## Li2TaNbO6 [Amm2]
PBE results
remark: doubtful: it includes the strain energy of another functional's geometry
formation energy: -2.56 eV/atom

## trigonal Au4CuAgSn6 [P3m1]
MACE-MPA-0 (machine-learned potential) results
Voigt–Reuss–Hill shear modulus: 14.99 GPa
VRH-averaged elastic modulus E: 41.81 GPa
highest Γ-point phonon frequency of the simulation cell: 178.8 cm^-1
alloy formation enthalpy from the P-6m2 parent compounds Au2CuSn3 and Au2AgSn3: 0.215 meV atom⁻¹
Voigt-Reuss-Hill Poisson ratio ν_VRH: 0.395
v_L (polycrystal): 2.939 km/s